Formula & Symmetry & Case & Method & Work function φ [eV] \\
\hline
Dy$_{2}$Pd$_{2}$In & P4/mbm, no. 127 & (110) surface plane, outermost layer half a plane of Dy, subsurface Pd & DFT-r2SCAN & 3.5 \\
Sc6FeTe2 & P-62m & (11-20) surface, ending in Sc over 2 Sc & DFT-r2SCAN & 3.1 \\
Ba$_{8}$IrPt$_{2}$Au & Cmmm, no. 65 & (110) surface plane, outermost layer half a plane of Ba, subsurface Ba and 2 Pt & DFT-r2SCAN & 2.0 \\
PtCuIn4 & P4/mmm & (100) surface, ending in half a plane of CuIn2 over PtIn2 & DFT-r2SCAN & 4.2 \\
YScAl$_{4}$ & F$\bar{4}$3m, no. 216 & (110) surface plane, outermost layer YScAl$_{2}$, subsurface 2 Al & DFT-r2SCAN & 3.4 \\
La6Ni6P17 & I-43m & (211) surface, ending in 2 P over La & DFT-r2SCAN & 3.7 \\
Sn$_{2}$TeSe & R3m, no. 160 & (10$\bar{1}$1) surface plane, outermost layer half a plane of Se, subsurface Te & r²SCAN+rVV10 & 5.0 \\
SrMnRhGe2 & I-4m2 & (101) surface, ending in Mn over Ge, Ge, Rh, Sr, Mn, Ge, Ge, Rh and Sr & DFT-r2SCAN & 4.2 \\
Sc$_{7}$Te & Cmcm, no. 63 & (001) surface plane, outermost layer Sc, subsurface Sc and Sc & DFT-r2SCAN & 3.3 \\
Pt$_{4}$Si & P4/nmm, no. 129 & (113) surface plane, outermost layer 2 Pt, subsurface Si & DFT-r2SCAN & 5.5 \\
MgZr$_{2}$C & P6$_{3}$/mmc, no. 194 & (0001) surface plane, outermost layer Zr, subsurface C & DFT-r2SCAN & 3.7 \\
Ta$_{3}$Ru$_{5}$B$_{2}$ & P4/mbm, no. 127 & (210) surface plane, outermost layer 2 B (out of Ru$_{2}$B$_{2}$), subsurface Ru & DFT-r2SCAN & 4.7 \\
stage-1 EuC$_{6}$ & - & (0001) surface plane, outermost layer Eu, subsurface 6 C & DFT-r2SCAN & 2.9 \\
Mn$_{3}$Co$_{20}$B$_{6}$ & Fm$\bar{3}$m, no. 225 & (111) surface plane, outermost layer Mn, subsurface 3 B & DFT-r2SCAN & 5.0 \\
La5RuTe2 & Pbam & (010) surface, ending in La over Te & r²SCAN+rVV10 & 2.8 \\
La$_{3}$SnO$_{3}$ & C2/m, no. 12 & (001) surface plane, outermost layer O, subsurface La & DFT-r2SCAN & 2.1 \\